DFT results

At the DFT (r2SCAN) level, an H atom (neighbours Zn at 1.69 Å (which has 3 O), Zn at 1.77 Å (3 O); nearest O at 2.63 and 2.79 Å) at an O vacancy holding one H (charge 0; as H on metal; the missing O was bonded to 1 Ga and 3 Zn; nearest metals Zn at 1.7 Å, Zn at 1.9 Å, Ga at 2.1 Å, Zn at 2.2 Å and In at 3.4 Å) in am-InGaZnO₄ (remark: not checked against measurements; a learned potential made the glass; it may ionize in a larger cell; this form is never the stable one in HSE06) shows a ¹H isotropic hyperfine coupling constant of 243 MHz, a principal ¹H hyperfine coupling constant of least magnitude of 240 MHz, a ¹H A-tensor principal value (middle by absolute value) of 242 MHz and a principal hyperfine parameter Aii of ¹H (largest in magnitude) of 247 MHz.